First-principles data

Y in place of Hf at the 180° domain wall on (010) in polar orthorhombic (Pca21) Hf0.5Zr0.5O2, with the tetragonal pattern kept and the polar layers in register, cations ordered in planes that alternate along c, at +1% biaxial strain across the polar axis, charge -1, defect at (0, 0, 0) of the non-polar parent's cell, one defect per 53 Å² of wall, wall moving with oxygen staying in its cation tetrahedron; HSE06 on r2SCAN+rVV10 geometries (remark: not checked against measurements; uncorrected for its images' field, which can attract the wall); overall barrier to wall passage through the defect, lower-barrier direction 0.276 eV; overall activation energy for the domain wall to cross the defect, harder direction 0.280 eV
substitutional Y on the Hf site at the 90° head-to-tail (011) domain wall of orthorhombic Pca2_1 HfO₂, b/c-exchange twin generated by (a,c,b), defect carrying charge -1 at (0.5, 0.5, 0) in the high-symmetry nonpolar cell, 1 per 74 Å² of twin wall, each O ion keeps its cation tetrahedron as the wall shifts; LDA on r2SCAN+rVV10 geometries (remark: not checked against measurements; the periodic cell distorts the wall's potential step; the wall slides freely from some places; uncorrected for its images' field, which can attract the wall); overall barrier to wall passage through the defect, lower-barrier direction 0.193 eV; overall activation energy for the domain wall to cross the defect, harder direction 0.215 eV